First-principles data

According to r2SCAN+rVV10, against HSE06's band edges, an iridium substitutional on platinum in Pt(CH₅N)₂(C₅H₆ON₃)₂·4H₂O in No. 2 has a deepest defect level measured from the nearest band edge of 1.27 eV, a donor ionization energy ΔE_D from the conduction band edge of 3.36 eV and an acceptor level above the VBM of 2.34 eV.
According to DFT (r2SCAN), AgCuCdSiTe₄ in No. 82 has an ε_elec from r2SCAN of 10.27.